Mo4SSe7 (space group P3m1) by optB88-vdW → electron band mass 0.61 m_e
titanium trisulfide (TiS3) (space group P2_1/m) by PBE+D3(BJ) (remark: doubtful: the gap is so narrow that the bands may be inverted) → electron band mass 0.83 m_e
YSc2In2N5 (space group R-3m) by DFT (PBE) → electron band mass 0.59 m_e
SnZnO2 (space group P4mm), at 1.5 GPa by GLLB-SC → electron band mass 0.51 m_e